chalcopyrite CdSiAs2 (I-42d), Pb substituting for Cd, 1 in 8 / TASK / theoretical gap between filled and empty levels 0.190 eV
rhombohedral Y$_{2}$CI$_{2}$ (R$\bar{3}$m, rhombohedral) / rVV10 / lowest optical phonon at the zone centre (negative if imaginary) 56.66 cm⁻¹